With r²SCAN, we obtain for an O atom (bonded to 2 In and 1 Ga; 3.24 Å from the defect) at an O vacancy (charge 0; the missing O was bonded to 2 In and 1 Zn; nearest metals In at 2.1 Å, In at 2.2 Å, Zn at 2.5 Å, Zn at 2.8 Å and Zn at 3.6 Å) in amorphous InGaZnO4 with a low mass density of 4.75 g cm⁻³ (remark: such values missed their lab check; a learned potential made the glass) a ¹⁷O C_Q of 5.99 MHz and an asymmetry ηQ of the quadrupole coupling tensor of 0.44.